monoclinic AgCoF3 in P21/m, start: HSE06 by DFT (HSE06) -> HSE06 generalized Kohn–Sham gap underlying the G₀W₀ calculation 2.97 eV
AgNiF3 in Cmmm, start: HSE06 by DFT (HSE06) -> HSE06 generalized Kohn–Sham gap underlying the G₀W₀ calculation 3.03 eV
MnF3 in C2221, start: HSE06 by DFT (HSE06) -> HSE06 generalized Kohn–Sham gap underlying the G₀W₀ calculation 2.37 eV
rhombohedral CdMnO2 in R-3m, start: HSE06 by DFT (HSE06) -> HSE06 generalized Kohn–Sham gap underlying the G₀W₀ calculation 0.94 eV